First-principles data

| crystal | space group | system | method | remark | result |
|---|---|---|---|---|---|
| InB₆N₄As₃ | Imm2 | (010)-plane biaxial strain: -0.8% | MS1 | - | DOS within ~0.4 eV of EF 0.052 states/eV per atom |
| Sr2Mn4GaSi3 | Amm2 | - | PET-OMat-S (machine-learned potential) | without LO-TO splitting | ω_max(Γ) 360 1/cm |
| Ta₅W₄Ru | P4/mmm | - | PET-OMat-S (machine-learned potential) | - | G_Hill 81.91 GPa; aggregate Young's modulus Y (VRH) 220.7 GPa; elastic stiffness coefficient c11 365.0 GPa; elastic stiffness coefficient c12 186.8 GPa; elastic stiffness coefficient c13 172.2 GPa; elastic stiffness coefficient c33 372.0 GPa |
| YZnSn | P63/mmc | -0.5% biaxial strain in the (0001) plane | DFT-HSE06 | - | mean atomic volume 22.4 Å^3/atom |
| Y₄Sb₃Bi | Cmmm | - | PET-OMat-S (machine-learned potential) | - | K0 56 GPa |
| HgIrF₆ | R3̄ | - | DFT-r2SCAN | - | mean atomic volume 14.3 Å^3/atom |
| TiNi₄Au | F4̄3m | pressurized to 7.5 GPa | DFT-r2SCAN | - | DOS within ~0.2 eV of EF 0.591 states/eV per atom |
| ordered Mg₀.₂₅Hg₀.₂₅Zn₀.₅Te | R3m | - | DFT-r2SCAN | - | hole conductivity effective mass (directional harmonic mean) 0.224 m₀ |
| MnPd₂Al₄ | R3̄m | collinear AFM, moments changing sign from one (101̄0) plane to the next | DFT-PBEsol | - | magnetic moment 0.00 μ_B/atom |
| Pb₅ZnSeTe₅ | P3m1 | - | DFT-HSE06 | - | a-axis length 4.463 Å; unit-cell parameter c 22.72 Å; theoretical density 7.704 g/cm3; average distance from each atom to its closest neighbor 3.015 Å |
| C₈H₁₄O₄ | P1 | pressurized to 1 GPa | HSE06+D3(BJ) | - | calculated direct band gap 6.902 eV; hole conductivity effective mass (directional harmonic mean) 2.686 m₀ |
| Cd₂Sn₂SiO₈ | C2/m | - | MACE-MPA-0 (machine-learned potential) | - | lowest optical phonon frequency at Γ (imaginary shown as negative) -257.2 1/cm |